DFT results

VP$_{2}$O$_{7}$ (C2/c, no. 15) | r²SCAN+U | hydrostatic pressure coefficient of the energy gap: -59.8 meV/GPa | computed hydrostatic deformation potential of the gap (dE_g/dlnV): 1.70 eV | computed logarithmic volume derivative of the minimum direct bandgap: 1.70 eV | volume scaling exponent of the magnetic moment: 0.06 | bulk modulus of elasticity: 28.5 GPa
Pd5AuAl3 (P63/mcm) | r²SCAN | perceptual lightness L*: 81 | a* value: 2 | yellowness (b*): 14 | C* (CIELAB color): 14
RhZn$_{3}$Ga (P2$_{1}$3, no. 198) | r²SCAN | DOS at the Fermi level: 0.21 per eV per atom
CaRhSb$_{2}$ (P4/nmm, no. 129) | r²SCAN | mean atomic volume: 24.2 A^3/atom
Cs4SiS4 (P42/nmc) | r²SCAN+rVV10 | electric field gradient V$_{zz}$ at Cs: 6.38 ×10²¹ V/m² | electric field gradient asymmetry η at the cesium nucleus: 0.66 | abs(C$_{Q}$) for Cs: 0.529 MHz | highest Cs NQR frequency: 0.108 MHz | electric field gradient V$_{zz}$ at Si: 0.41 ×10²¹ V/m² | electric field gradient asymmetry η at the silicon nucleus: 0.00
VMnB$_{4}$ (P6/mmm, no. 191) | r²SCAN | site-projected magnetic moment of V: -0.40 μB | site-projected magnetic moment of Mn: 2.61 μB
Li2Cu2F5 (P-1) | r²SCAN+U | energy above the convex hull: 104 meV per atom | volumetric mass density: 4.22 g/cm^3
Nb$_{3}$VIr$_{4}$ (P2/m, no. 10) | r²SCAN | plasma frequency: 6.10 eV | root-mean-square Fermi velocity: 5.57 ×10⁵ m/s | product of resistivity and mean free path: 8.16 ×10⁻¹⁶ Ω m² | minimum unscreened plasma frequency: 5.22 eV | Drude plasma energy (maximum over directions): 6.75 eV | best-axis ρλ: 6.26 ×10⁻¹⁶ Ω m²
Ra$_{2}$SiPo$_{2}$S$_{2}$ (P2$_{1}$/m, no. 11) | r²SCAN+rVV10 | energy above the convex hull: 2 meV per atom | cohesive energy per atom: 4.19 eV atom⁻¹ | volumetric mass density: 6.62 g/cm^3 | energy of formation including the spin-orbit interaction: -1.394 eV atom⁻¹
VCr (Imma) | r²SCAN | ħω_p (intraband, unscreened): 5.52 eV | unscreened plasma energy (minimum over polarisation directions): 4.72 eV | lowest plasmon energy: 10.52 eV | solar absorptance of an opaque sample: 40 % | VLT (10 nm film): 15 % | width of the photon-energy range with hyperbolic dispersion: 0.00 eV
Bi2 Ir2 Nb1 Sc1 (Pmn2_1) | r²SCAN | C$_{11}$: 221 GPa | C$_{12}$: 102 GPa | C$_{13}$: 103 GPa | C$_{22}$: 216 GPa | C$_{23}$: 102 GPa | C$_{33}$: 221 GPa
Ag2InAl (Pmm2) | r²SCAN | electron occupation of the 3p subshell per aluminum atom: 2.3 | barycentre of the filled part of the Al 3p band referenced to the Fermi energy: -3.89 eV
Cu$_{2}$B$_{2}$Se$_{3}$S (C2, no. 5) | r²SCAN | hole effective mass at 20° from the normal to the ab plane: 0.24 mₑ | effective hole mass parallel to b: 0.61 mₑ | hole band mass in a direction inclined at 20° to [100]: 2.7 mₑ
K4OBr2 (I4/mmm) | r²SCAN+rVV10 | formation energy from the elements: -1.66 eV atom⁻¹
C14 Laves phase Na$_{2}$Ba | r²SCAN | K$_{0}$: 8 GPa
Cr$_{2}$TiSe$_{6}$ (C2/m, no. 12) | r²SCAN+rVV10 | Cr 3d contribution to N(E$_{F}$) in states per eV per Cr atom: 0.51 | Ti 3d contribution to N(E$_{F}$) in states per eV per Ti atom: 0.23 | Se 4p contribution to N(E$_{F}$) in states per eV per Se atom: 0.42
La$_{5}$SnSi$_{2}$ (I4/mcm, no. 140) | r²SCAN | density of states at the Fermi energy including spin-orbit interaction: 0.77 per eV per atom
Y$_{2}$Pt$_{3}$AuGe$_{4}$ (P$\bar{4}$m2, no. 115) | r²SCAN | width of the photon-energy range with hyperbolic dispersion: 0.00 eV | interband ε$_{2}$ averaged over 800–2500 nm: 24
Rb3NaCo2Br8 (P-3m1) | r²SCAN+U+rVV10 | electric field gradient V$_{zz}$ at Na: -0.193 ×10²¹ V/m² | electric field gradient asymmetry η at the sodium nucleus: 0.01 | abs(C$_{Q}$) for Na: 0.485 MHz | highest Na NQR frequency: 0.243 MHz | electric field gradient V$_{zz}$ at Co: 0.80 ×10²¹ V/m² | electric field gradient asymmetry η at the cobalt nucleus: 0.02
Cs4I2O9 (P63/mmc) | r²SCAN | electric field gradient V$_{zz}$ at I: 10.6 ×10²¹ V/m² | electric field gradient asymmetry η at the iodine nucleus: 0.00 | abs(C$_{Q}$) for I: 176 MHz | highest I NQR frequency: 52.9 MHz
NbSe2ICl (P-1) | r²SCAN+rVV10 | conduction-band mass along the layers: 1.1 mₑ | electron DOS effective mass: 2.0 mₑ | effective density of states in the conduction band at 300 K: 7.3e+19 cm⁻³ | splitting between the lowest and second-lowest conduction bands: 0.65 eV | m$_{h}$*: 3.0 mₑ | in-plane effective mass of holes: 2.9 mₑ
Rb$_{2}$CaPaS$_{4}$ (P2/m, no. 10) | r²SCAN+rVV10 | effective electron mass m*$_{e}$ (∥ [101]): 1.2 mₑ | electron effective mass along b: 2.6 mₑ | electron effective mass along an axis tilted 5 degrees from [10$\bar{1}$]: 5.4 mₑ
NaV$_{5}$Se$_{8}$ (Cm, no. 8) | r²SCAN | electron occupation of the 3d subshell per vanadium atom: 3.7 | DOS-weighted average of E − E$_{VBM}$ over occupied V 3d states: -1.89 eV | electron occupation of the 4p subshell per selenium atom: 4.7 | DOS-weighted average of E − E$_{VBM}$ over occupied Se 4p states: -3.24 eV
V$_{2}$Mn$_{3}$Ga$_{3}$ (Immm, no. 71) | r²SCAN | reflectance at 450 nm: 54 % | reflectance at 550 nm: 54 % | reflectance at 633 nm: 53 % | reflectance at 650 nm: 53 %
SrAuAl$_{2}$ (Cmcm, no. 63) | r²SCAN | electric field gradient V$_{zz}$ at Sr: 6.62 ×10²¹ V/m² | electric field gradient asymmetry η at the strontium nucleus: 0.92 | abs(C$_{Q}$) for Sr: 48.8 MHz | highest Sr NQR frequency: 7.55 MHz | electric field gradient V$_{zz}$ at Al: 2.09 ×10²¹ V/m² | electric field gradient asymmetry η at the aluminum nucleus: 0.12
CaBi$_{2}$Ta$_{2}$O$_{9}$ (C2/m, no. 12) | r²SCAN+SOC | valence-band spin-splitting energy: 0.00 meV | valence-band spin-splitting coefficient α: 0.00 eV Å | conduction-band spin splitting: 0.00 meV | spin-splitting strength α in the conduction band: 0.00 eV Å
CuCrV$_{4}$O$_{12}$ (C2, no. 5) | r²SCAN+U shifted to the HSE06 gap | refractive index extrapolated to infinite wavelength: 2.52 | high-frequency dielectric constant: 6.36 | real part of the complex refractive index at 589 nm: 2.41 | static electronic birefringence: 0.361 | birefringence (λ = 589 nm): 0.759 | absorption threshold for vertical transitions at α = 1 μm⁻¹: 1.50 eV
CH$_{14}$CoN$_{11}$O$_{7}$ (I4$_{1}$md, no. 109) | r²SCAN+rVV10 | formation energy from the elements: -0.40 eV atom⁻¹
CaHfNi2Al4 (Amm2) | r²SCAN | abs. cross section per particle volume (small sphere in water, 400–700 nm): 16 μm²/μm³ | abs. cross section per particle volume (small sphere in water, 700–1350 nm): 5.2 μm²/μm³
CaYAsSe (R3m, no. 160) | r²SCAN+rVV10 | DOS-weighted average of E − E$_{VBM}$ over occupied Se 4p states: -3.01 eV
HfTaMo (Amm2, no. 38) | r²SCAN | DOS at the Fermi level: 0.91 per eV per atom
Ta$_{5}$GaP$_{2}$ (I4/mcm, no. 140) | r²SCAN | density of states at the Fermi energy including spin-orbit interaction: 0.43 per eV per atom